crystal; symmetry; case; method; remark; energy of substitution [eV]
Ba2OsInO6; Fm-3m; substitutional La impurity at the Ba site, on 1 of 8 sublattice sites; PBEsol; "not the ground state; doubtful: two programs disagree under PBEsol"; -1.0
VMnIr2; P4/mmm; substitutional Ni impurity at the Ir site, on 1 of 16 sublattice sites; MACE-MPA-0 (machine-learned potential); -; 0.5
Mg2PN3; Cmc21; Ti substituting for Mg, 1 in 12; MACE-MPA-0 (machine-learned potential); -; 0.5
cubic CdTe; -; substitutional Fe impurity at the Cd site, on 1 of 16 sublattice sites; r2SCAN; -; 1.5
HfZr3TiN5; I4mm; substitutional F impurity at the N site (next to 4 Hf and 2 Zr), on 1 of 25 sublattice sites; r2SCAN; -; 0.9
InGaSb2; C222; substitutional Si impurity at the In site, on 1 of 8 sublattice sites; r2SCAN; -; 1.1
PtNi3; Cmmm; substitutional Ga impurity at the Pt site, on 1 of 8 sublattice sites; r2SCAN; -; -0.7
CaMgGa2; P4/mmm; Ag substituting for Mg, 1 in 8; vdW-DF-cx; doubtful: it includes the strain energy of another functional's geometry; 0.5
PbO; P6_3mc; substitutional Bi impurity at the Pb site (site 2 of 2), on 1 of 16 sublattice sites; r²SCAN+rVV10+SOC; -; 1.2
W5Si3; C2/c; substitutional Zr impurity at the W site (15-fold site), on 1 of 20 sublattice sites; HSE06; -; -1.4
blue gold (AuIn2); -; substitutional Li impurity at the Au site, on 1 of 8 sublattice sites; PET-OMat-S (machine-learned potential); -; 0.5
CdPSe2S; -; Sb substituting for Se in a sheet, 1 in 12; HSE06; doubtful; 1.9
VTi3C3N; R3m; substitutional O impurity at the N site, on 1 of 4 sublattice sites; r2SCAN; -; -1.8
chalcopyrite CuGaSe2; -; substitutional Si impurity at the Ga site, on 1 of 8 sublattice sites; PBEsol; -; 1.7
HfZrSSe3; P-3m1; substitutional Bi impurity at the Hf site, on 1 of 8 sublattice sites; LDA; doubtful: it includes the strain energy of another functional's geometry; 4.3
alpha-P3N5; C2/c; As substituting for N (site 2 of 3), 1 in 20; PBEsol; -; 3.3
MgNi2P2; I4/mmm; substitutional Cu impurity at the Ni site, on 1 of 10 sublattice sites; LDA; doubtful: it includes the strain energy of another functional's geometry; 1.1
chalcopyrite CdSiAs2; I-42d; W substituting for Cd, 1 in 8; PBEsol; -; 3.3
Ga3P2As; P6_3mc; substitutional In impurity at the Ga site (next to 1 As and 3 P), on 1 of 24 sublattice sites; MACE-MPA-0 (machine-learned potential); -; 0.4
MgCu2SiS4; Pmn2_1; substitutional Sr impurity at the Mg site, on 1 of 4 sublattice sites; HSE06; doubtful: it includes the strain energy of another functional's geometry; -1.0
L10 NiPt; P4/mmm; Ti substituting for Pt, 1 in 16; PBEsol; -; -2.2
PdSe2; Pbca; substitutional Ir impurity at the Pd site, on 1 of 8 sublattice sites; r2SCAN; -; -0.1
WO2; Fm-3m; In substituting for W, 1 in 8; r²SCAN+SOC; -; -2.0
In2AlP3; Pm; substitutional Ge impurity at the Al site (site 2 of 2), on 1 of 4 sublattice sites; PET-OMAD-S (machine-learned potential); -; 1.3